Calculated properties

Formula & System & Method & Remark & Result \\
\hline
α-cristobalite SiO$_2$(101) slab bearing 4.9 single silanols (≡Si-OH) per square nanometer of surface & band of the symmetric C-H stretch of CH3 bonded to In (2 modes per cell) at the reacting site after the step O-H* + InMe3 → O-InMe2* + CH4, simulation cell of 1.6 nm² & r2SCAN+rVV10 & such values missed their lab check in r2SCAN+rVV10; the product may have lower forms & intensity-weighted band centre (harmonic) 3031 cm⁻¹; 0→1 transition wavenumber (Morse oscillator estimate) 2904 cm⁻¹; harmonic frequency with H replaced by D 2172 cm⁻¹ \\
a-SiOCN containing 11 at.% H (Si$_{40}$O$_{40}$N$_{18}$C$_{10}$H$_{14}$ cell) & reaction Si-O + H2 → Si-H + H-O of one molecule with one Si-O bond, one bond chosen as representative, 1.62 Å long, coordination 3 O + 1 N at the attacked Si and 2 Si at the leaving O, angle at that O 120° & r2SCAN on r2SCAN+rVV10 geometries & the same calculation in r2SCAN+rVV10 missed its lab check on reaction energies; the glass is a bond-switching model; the attacked bond doesn't fully break & overall reaction energy from the free gas molecule and guest-free glass to the product (negative if downhill) 1.78 eV \\